First-principles data

| compound | symmetry | system | experiment | functional | result |
|---|---|---|---|---|---|
| GeSb$_4$Te$_4$ | P$\bar{3}$m1 | - | GeSb4Te4 (trigonal): density 6.507 g/cm³ (calculated from X-ray cell) | r²SCAN+D4 | density 6.35 g/cm³; energy above competing phases 25 meV/atom; states at Fermi level 0.03 per eV per atom |
| Cs$_4$Sn$_5$ | I4 | - | - | r²SCAN+rVV10 | density 3.55 g/cm³; energy above competing phases 158 meV/atom; cohesive energy 2.52 eV/atom |
| TlLuCdTe$_3$ | Cmcm | - | - | r²SCAN+rVV10 | density 7.60 g/cm³; energy above competing phases 35 meV/atom; cohesive energy 3.54 eV/atom |
| Sc$_3$Ni$_6$SiB$_2$ | R$\bar{3}$m | - | - | DFT (r2SCAN) | density 6.20 g/cm³; cohesive energy 5.40 eV/atom; states at Fermi level 0.49 per eV per atom |
| AuBe5-type ZrNi$_5$ | F$\bar{4}$3m | - | - | DFT (r2SCAN) | density 8.70 g/cm³; cohesive energy 5.13 eV/atom; states at Fermi level 0.68 per eV per atom |
| GdFe4Ga2Al6 | Immm | - | - | DFT (PBE) | density 5.93 g/cm³; energy above competing phases 19 meV/atom; cohesive energy 4.18 eV/atom; states at Fermi level 0.59 per eV per atom |
| CsLiZnCl$_4$ | I$\bar{4}$ | - | - | DFT (PBE) | density 2.46 g/cm³; energy above competing phases 2 meV/atom; cohesive energy 2.97 eV/atom |
| NaYTe2 | R-3m | - | - | DFT (PBE) | density 4.74 g/cm³; cohesive energy 3.87 eV/atom |
| KCoCrF$_6$ | I$\bar{4}$m2 | - | - | DFT (r2SCAN) | density 3.59 g/cm³; energy above competing phases 27 meV/atom; cohesive energy 4.41 eV/atom |
| Ca5Mn3O8 | F222 | - | - | r²SCAN+U | density 4.03 g/cm³; energy above competing phases 22 meV/atom |
| MgFe$_3$O$_2$(PO$_4$)$_2$ | P2$_1$/m | - | - | r²SCAN+U | density 3.88 g/cm³; energy above competing phases 10 meV/atom |
| RbScHf$_2$O$_6$ | P$\bar{3}$m1 | - | - | r²SCAN+rVV10 | density 7.63 g/cm³; energy above competing phases 127 meV/atom; cohesive energy 6.98 eV/atom |
| CsKPa$_2$Se$_6$ | P$\bar{6}$m2 | - | - | r²SCAN+rVV10 | density 5.32 g/cm³; energy above competing phases 77 meV/atom; cohesive energy 4.69 eV/atom |
| Ti3Fe4Ge | I41/amd | - | - | DFT (PBE) | density 7.28 g/cm³; energy above competing phases 11 meV/atom; cohesive energy 5.34 eV/atom; states at Fermi level 0.04 per eV per atom |
| CaNiO$_3$ | C2/c | no spin | - | r²SCAN+U | density 4.45 g/cm³ |
| Sc$_2$CrFeSi$_2$ | P2$_1$/m | no spin | - | DFT (r2SCAN) | density 4.64 g/cm³; cohesive energy 4.69 eV/atom; states at Fermi level 0.714 per eV per atom |